{"compound": "Si", "space_group": "Fd-3m, #227", "system": "ruthenium interstitial at the 30° Shockley partial, Burgers vector 1/6⟨112⟩, line along ⟨110⟩, glide plane (111), core structure: glide set, with its core atoms paired along the line, one defect per 15.4 Å of line", "method": "r²SCAN", "remark": "not checked against measurements", "charge transition level ε(0/-1) at the dislocation core, relative to the bulk VBM [eV]": 0.61, "Fermi level above the bulk VBM at which the defect in the bulk changes between charge states 0 and -1 [eV]": 0.77}
{"compound": "SiC", "space_group": "F-43m", "system": "Cr on Si's site at the C core of the 90° Shockley partial, Burgers vector 1/6⟨112⟩, line along ⟨110⟩, glide plane (111), core structure: glide set, with the double-period reconstruction, one defect per 12.3 Å of line", "method": "r²SCAN", "remark": "not checked against measurements", "charge transition level ε(0/-1) at the dislocation core, relative to the bulk VBM [eV]": 1.61, "Fermi level above the bulk VBM at which the defect in the bulk changes between charge states +1 and 0 [eV]": 0.07}